Crystal  Space group  Case  Method  Remark  Result
InGaAl2Sb4  P-4m2  -  DFT-HSE06  -  computed minimum direct band gap 1.178 eV
LiC2S2  C2/m, no. 12  -  DFT-r2SCAN  without LO-TO splitting  highest-frequency Γ mode without LO–TO splitting 1486 cm-1
CuCa  Pm-3m, no. 221  -  BLYP  -  DOS within ~0.2 eV of EF 0.804 states/eV per atom; Fermi velocity averaged over the Fermi surface 5.702 10⁵ m/s; unscreened plasma energy averaged over polarisation directions 6.119 eV; direction-averaged ρλ 9.126 10⁻¹⁶ Ω m²
In2B3P5  Imm2  -  SCAN  -  DOS within ~0.2 eV of EF 0.068 states/eV per atom
MgCd2Zn3S6  P3m1  -  DFT-PBEsol  -  C13 45.85 GPa; C33 122.5 GPa; C44 19.57 GPa; Hill-averaged Poisson ratio 0.344; speed of sound (longitudinal, polycrystalline) 4.889 km s⁻¹; polycrystalline transverse sound velocity 2.387 km s⁻¹
GaCuAu  P3m1, no. 156  -  r2SCAN-L  -  cell volume per atom 15.4 Å^3/atom
PbSi6C7  R3m, no. 160  -  DFT-r2SCAN  -  computed minimum direct band gap 1.093 eV
Al3Cu3NbTi  P4mm, no. 99  -  PET-OMAD-S (machine-learned potential)  -  lowest Γ-point phonon frequency excluding acoustic modes (imaginary reported as negative) 108.1 cm-1
NiCu3  Pm-3m  on the lattice of NiPt3  MN15-L  -  max. atomic spin moment ms 0.139 μB
In2MgSeS3  P1, no. 1  -  DFT-r2SCAN  -  distance from sulfur to the furthest atom in its first coordination sphere 2.487 angstrom
ordered Sc0.5Al0.5N  P-4m2, no. 115  at 6 GPa  DFT-HSE06  -  computed bandgap 3.27 eV
Ag2SnPbBr6  Cm  -1% biaxial strain in the (001) plane  DFT (LDA)  -  strain energy Es 0.569 meV/atom; average in-plane stress (tensile positive) -0.274 GPa
rock-salt titanium monocarbide  Fm-3m, no. 225  +1% uniaxial strain along [111]  HISS  without LO-TO splitting  highest-frequency Γ mode without LO–TO splitting 527 cm-1
Na2PH  I4mm  on the lattice of Na2AsH  DFT-HSE06  -  computed bandgap 2.02 eV
CdPb4Se2Te3  R3m, no. 160  -  PET-OMat-S (machine-learned potential)  -  cell volume per atom 31.9 Å^3/atom
ordered NbMo0.5W0.5  Imm2, no. 44  -  PET-MAD-S 1.6 (machine-learned potential)  -  ω_max(Γ) of the simulation cell 210.3 cm-1; energy of mixing ΔE_mix (reference states: NbW and NbMo, both in space group Fd-3m) 3.839 meV/atom
ZnHf4C2S  P-6m2, no. 187  -  vdW-DF2  doubtful: it includes the strain energy of another functional's geometry  formation energy per atom -0.95 eV atom⁻¹
Zn3Pt5  R-3m, no. 166  -  DFT-PBEsol  -  electron-phonon resistivity at 300 K 10.4 μΩ-cm
Zn2HgCd3TeSe5  Cm, no. 8  -  optPBE-vdW  doubtful: the gap is so narrow that the bands may be crossed or inverted  computed bandgap 0.12 eV
Pt10GaSn  P-1  -  DFT-PBEsol  -  DOS within ~0.4 eV of EF 0.844 states/eV per atom; Hill-averaged shear modulus GH 53.34 GPa; aggregate Young's modulus Y (VRH) 149.5 GPa; ω_max(Γ) of the simulation cell 190.8 cm-1; energy of mixing ΔE_mix (reference states: Pt5Sn and Pt5Ga, both in space group C2/m) 4.149 meV/atom; Hill-averaged Poisson ratio 0.401
InAl3As3Bi  P3m1, no. 156  -  PET-OMat-S (machine-learned potential)  -  cell volume per atom 27.3 Å^3/atom
IrRuGe2  Pmc21, no. 26  -  DFT (LDA)  -  formation energy per atom -0.30 eV atom⁻¹
NiRbPF6  P3, no. 143  -  DFT-r2SCAN  -  cell volume per atom 16.6 Å^3/atom
SbInSe3  R3c, no. 161  -  DFT-PBEsol  -  cell volume per atom 27.5 Å^3/atom